compound	case	method	remark	total ionization cross section at an incident electron energy of 50 eV [Å²]	total ionization cross section at an incident electron energy of 70 eV [Å²]	total ionization cross section at an incident electron energy of 100 eV [Å²]	total ionization cross section at an incident electron energy of 200 eV [Å²]	total ionization cross section at an incident electron energy of 500 eV [Å²]	total ionization cross section at an incident electron energy of 1000 eV [Å²]
gaseous Nb(NH2)2	name: diamidoniobium	binary-encounter-Bethe (BEB) theory on G0W0 levels//ωB97X-D3(BJ)	not checked against measurements	12.6	12.9	12.3	9.57	5.56	3.36
gaseous ZrS	name: zirconium monosulfide	binary-encounter-Bethe (BEB) theory on G0W0 levels//ωB97X-D3(BJ)	not checked against measurements; a ground state's spin is unsure; spin-contaminated	11.3	11.0	10.0	7.31	4.04	2.39
gaseous Ir(C5Me5)(CO)	name: carbonyl(pentamethylcyclopentadienyl)iridium	binary-encounter-Bethe (BEB) theory on G0W0 levels//ωB97X-D3(BJ)	not checked against measurements; a ground state's spin is unsure	35.9	37.6	36.4	28.8	16.9	10.2
gaseous Ru(CO)3(NMe3)	name: tricarbonyl(trimethylamine)ruthenium	binary-encounter-Bethe (BEB) theory on G0W0 levels//ωB97X-D3(BJ)	not checked against measurements	25.5	27.5	27.3	22.3	13.5	8.25
gaseous TaCl3	name: tantalum trichloride	binary-encounter-Bethe (BEB) theory on G0W0 levels//ωB97X-D3(BJ)	not checked against measurements; a ground state's spin is unsure; spin-contaminated	14.8	15.2	14.5	11.1	6.37	3.82
gaseous HfCl(OMe)	name: chloro(methoxo)hafnium	binary-encounter-Bethe (BEB) theory on G0W0 levels//ωB97X-D3(BJ)	not checked against measurements; the spin-orbit correction may lower a closed shell slightly too much	13.3	13.7	13.1	10.2	5.93	3.58